BaSO4 in Pnma, (101) surface
functional: r2SCAN+rVV10
surface energy per unit area: 0.67 J m⁻²

trigonal dimagnesium silicate(20-21) in P-3m1
functional: DFT (r2SCAN)
surface energy per unit area: 1.59 J m⁻²

orthorhombic CaOs2Al10(021) in Cmcm
functional: DFT (r2SCAN)
surface energy per unit area: 1.52 J m⁻²

triclinic Cu2ZnSnTe2Se2(110) in P1
functional: DFT (r2SCAN)
remark: may be polar
surface energy per unit area: 0.39 J m⁻²